DFT results

hexagonal SnSSe in P6₃mc, no. 186, ultrathin sheet, 3L; PET-OMat-S+D3(BJ) (machine-learned potential); energy of cleavage: 0.36 J/m2
rhombohedral BiSb₃Se₆ in R3m, no. 160; SCAN (remark: doubtful: it includes the strain energy of another functional's geometry); formation energy: -0.25 eV/atom
orthorhombic NbW₂ in Fmmm, no. 69; DFT (PBE); mean atomic volume: 16.7 Å^3/atom
orthorhombic TiNbGe₄(1 1 0) surface in F222, no. 22, d_slab = 6.5 Å; DFT (PBEsol); electronic density of states near the Fermi level (within about 0.2 eV): 0.553 states/eV per atom
orthorhombic VPdNi(1 1 0) surface in Imm2, no. 44, d_slab = 6.5 Å; DFT (PBEsol); WF: 4.75 eV
rock-salt lead(II) sulfide; DFT (PBEsol); cell parameter a: 5.902 Å; mass per unit volume: 7.731 g/cm³; mean nearest-neighbour distance: 2.951 Å; average distance d_avg from S to the 6 nearest atoms: 2.951 Å [measured: a = 5.936 Å (galena), density = 7.597 g/cm³ (galena, at STP)]
lithium indium sulfide, (112̄0)-oriented slab, ~8 Å thick, indexed on the ordered crystal's axes, outermost S replaced by Te; DFT (PBEsol); ionization potential: 5.84 eV
orthorhombic HfVO₄(0 1 0) surface in Cmmm, no. 65, d_slab = 13.2 Å; r²SCAN+D3(BJ); electronic density of states near the Fermi level (within about 0.2 eV): 0.150 states/eV per atom; DOS spin polarization near EF: 100 %; maximum site-projected spin moment: 0.885 μ_B